We ran r²SCAN on polar Pca2₁ HfO<sub>2</sub> containing Sr on 3.12% of cation sites together with compensating O-site vacancies on 1.56% of O sites (Hf<sub>31</sub>SrO<sub>63</sub> SQS (one configuration), (111) film, in-plane strain -2% biaxial, single domain, long axis labelled 1, polarization axis labelled 3 with its sense taken from the fluorite parent) (remark: not checked against measurements) and found that its elastic constant C<sub>11</sub> is 418 GPa, its elastic constant C<sub>22</sub> is 402 GPa, its elastic constant C<sub>33</sub> is 395 GPa, its elastic constant C<sub>23</sub> is 134 GPa, its elastic constant C<sub>13</sub> is 131 GPa and its elastic constant C<sub>12</sub> is 166 GPa.
When Hf<sub>5</sub>In<sub>4</sub>Rh<sub>2</sub> (Pbam) (r²SCAN meta-GGA geometry, axes labelled b, a, c from longest to shortest) is calculated with PBEsol + Boltzmann transport with a constant mean free path (remark: the same calculation in r2SCAN missed its lab check; the mean Hall coefficient's sign depends on the scattering that is assumed; may not be converged; so anisotropic that a polycrystal's value can lie far from the mean), the 1/(e·abs(mean R<sub>H</sub>)) at 295 K is 0.582 ×10²² cm⁻³ and the Hall-effect mobility at 295 K per nm of carrier mean free path is 3.14 cm² V⁻¹ s⁻¹.
When a free-standing (001) slab of monoclinic (P21/c) HfO<sub>2</sub> with 6 cation layers (surface substitution 3 O → 2 N, coverage 1 per 26 Å² on each side) is calculated with r2SCAN+rVV10 (remark: not checked against measurements), the surface formation energy (mean of both faces, relative to the crystal and free NH3 and H2O at 0 K) is 5.41 J/m^2, the total energy referenced to the monoclinic (P21/c) bulk crystal and isolated NH<sub>3</sub> and H<sub>2</sub>O at T = 0 K is 1483.7 meV per cation, the reaction energy per 3 O replaced by 2 N in the bare film, consuming NH<sub>3</sub> and releasing H<sub>2</sub>O (negative if favorable) is 5.557 eV, the abs(E<sub>vac</sub>(top face) − E<sub>vac</sub>(bottom face)) is 0.00 eV and the IE shift vs. bare film (from bulk E<sub>v</sub>, avg. of both faces) is 0.31 eV.
We ran detailed balance with unit sticking on r2SCAN+rVV10//rev-vdW-DF2 on SiO adsorbed on Ru(0001) (remark: the same calculation in rev-vdW-DF2 missed its lab check on binding energies) and found that its log10(k<sub>des</sub>/s⁻¹) at 200 °C is -17.9, its log10(k<sub>des</sub>/s⁻¹) at 300 °C is -12.0 and its log10(k<sub>des</sub>/s⁻¹) at 400 °C is -7.8.
When the initial uptake of PH3 with no inhibitor on Si(100)-(2×1), with one Cl on each dimer atom versus amorphous SiO2 with 4.1 OH per nm² (precursor at 10 Pa) is calculated with transition-state theory on optB88-vdW//r2SCAN+rVV10 (no better than guessing on published processes) (remark: r2SCAN+rVV10 missed its lab check on sticking probabilities; first steps on ideal surfaces, not a film's selectivity; one patch of a glass that a learned potential made; the limits are for a further step that takes 1 s or no time; the slab has a lower form; this approach missed its lab check on selectivity), the lower limit of the log10 uptake rate ratio (Cl-terminated Si/SiO<sub>2</sub>) at 400 °C is 7.7, the lower limit of the log10 uptake rate ratio (Cl-terminated Si/SiO<sub>2</sub>) at 500 °C is 6.6, the lower limit of the log10 uptake rate ratio (Cl-terminated Si/SiO<sub>2</sub>) at 600 °C is 5.8, the upper limit of log10 selectivity (ratio of uptake rates) for Cl-terminated Si over SiO<sub>2</sub> at 400 °C is 11.5, the upper limit of log10 selectivity (ratio of uptake rates) for Cl-terminated Si over SiO<sub>2</sub> at 500 °C is 10.1 and the upper limit of log10 selectivity (ratio of uptake rates) for Cl-terminated Si over SiO<sub>2</sub> at 600 °C is 9.0.
We ran HSE06 on r2SCAN geometries on 3C-SiC (F-43m) with As on 3.12% of the Si sites (1.5×10²¹ cm⁻³) (periodic array of neutral dopants, at the undoped r2SCAN lattice, no spin-orbit coupling) (remark: not checked against measurements) and found that its height of the Fermi level above the conduction band bottom for rigid-band doping of the pure crystal to the same free-electron density is 0.658 eV and its rigid-band density of states at the Fermi level of the undoped host at the same electron concentration is 3.9e+21 per eV per cm³.
When interstitial Cl in a-InGaZnO<sub>4</sub> at a reduced density of 5.24 g/cm³ (position occupied in the -1 charge state by chloride, with Zn–Cl bond distances of 2.31 and 2.36 Å, ε<sub>F</sub> at the CBM, Cl chemical potential taken from ½Cl<sub>2</sub>) is calculated with r²SCAN (remark: a learned potential made the glass; not checked against measurements; one site in one model), the formation energy in charge state -1 is -1.60 eV.
When an O atom (neighbours Zn at 1.96 Å (which has 4 O), In at 2.08 Å (5 O), In at 2.09 Å (6 O); 3.01 Å from the defect) at an O vacancy (charge 0; the missing O was bonded to 1 In and 2 Ga; nearest metals Ga at 1.6 Å, Ga at 1.6 Å, In at 2.7 Å, Ga at 3.2 Å and Zn at 3.3 Å) in non-crystalline In–Ga–Zn oxide with [In]:[Ga]:[Zn] = 2:1:2 (broadening of 1 eV, energy axis shifted so the ZnO peak matches experiment) is calculated with LAK with a full core hole on r2SCAN geometries (remark: such values missed their lab check; a learned potential made the glass), the E<sub>onset</sub> (O K-edge, σ = 0.25 Mb) is 531.16 eV, the centroid energy of the O K-edge absorption spectrum between 528 and 548 eV is 538.29 eV, the X-ray absorption peak energy E<sub>p</sub> (O K edge, 1st of 3 peaks) is 532.3 eV, the O K-edge NEXAFS peak energy (2nd peak out of 3) is 533.6 eV and the oxygen K-edge NEXAFS peak position (3rd peak out of 3) is 537.9 eV.